hybrid DFT (HSE06) predicts that interstitial Zr in diamond cubic Si (space group Fd-3m) (charge +2, spin 1, about C3v symmetry, nucleus: Si with 4 Si at 2.35 to 2.36 Å, 4.54 Å from the atom with the most spin, mean of 6 alike) has a net spin on the atom (in its Voronoi cell) of 0.008 electrons, a net s spin on the atom (in its PAW sphere) of 0.002 electrons and a net d spin on the atom (in its PAW sphere) of 0.001 electrons.

PBEsol on HSE06 geometries gives a Cr-on-Si substitution (Cr(Si)) in 4H-SiC (space group P6_3mc, no. 186) (4H polytype, charge +1, spin 1/2, on the hexagonal site of Si, about C1 symmetry, nucleus: Cr with 4 C at 1.89 to 1.90 Å, part of the defect and with the most spin) a net spin on the atom (in its Voronoi cell) of 1.042 electrons.